1. dissociative electron attachment to gas-phase SiH2I yielding I⁻ and SiH2: ωB97M-V//ωB97X-D3(BJ) (remark: not checked against measurements) thermochemical threshold energy at 0 K -0.83 eV
2. process InS(g) + e⁻ → In⁺(g) + S(g) + 2e⁻: PBE0-D3(BJ)//ωB97X-D3(BJ) (remark: not checked against measurements) thermochemical threshold energy at 0 K 8.91 eV
3. gas-phase dissociative ionization e⁻ + Ir(OMe)3 → Ir(OMe)2⁺ + OCH3 + 2 e⁻: B2GP-PLYP-D3(BJ)//ωB97X-D3(BJ) (remark: not checked against measurements) thermochemical threshold energy at 0 K 9.96 eV
4. dissociative electron attachment to gas-phase TeO(OH) yielding Te(OH)⁻ + O: CCSD(T)//ωB97X-D3(BJ) (remark: not checked against measurements) thermochemical threshold energy at 0 K 2.04 eV
5. ion-pair production in the gas phase (e + PO2I → POI⁺ + O⁻ + e): r2SCAN-D4//ωB97X-D3(BJ) (remark: not checked against measurements) thermochemical threshold energy at 0 K 13.37 eV
6. gas-phase dissociative electron attachment e⁻ + Ni(CO)3(NCMe) → Ni(CO)2(NCMe)⁻ + CO, NCMe: acetonitrile: r2SCAN-D4//ωB97X-D3(BJ) (remark: not checked against measurements) thermochemical threshold energy at 0 K 0.68 eV
7. the gas-phase dissociative ionization e⁻ + Ru(NH2) → Ru⁺ + NH2 + 2 e⁻: B2GP-PLYP-D3(BJ)//ωB97X-D3(BJ) (remark: not checked against measurements; an atom's spin-orbit lowering may be too small) thermochemical threshold energy at 0 K 9.79 eV
8. gas-phase ion-pair formation e⁻ + SnMe3(NHMe) → SnMe2(NHMe)⁺ + CH3⁻ + e⁻: B2GP-PLYP-D3(BJ)//ωB97X-D3(BJ) (remark: not checked against measurements) thermochemical threshold energy at 0 K 8.83 eV